Calculations on Sc3Y2AlN6 (Cm) with PBE (remark: doubtful: it includes the strain energy of another functional's geometry) yield an energy of formation of -1.8 eV per atom.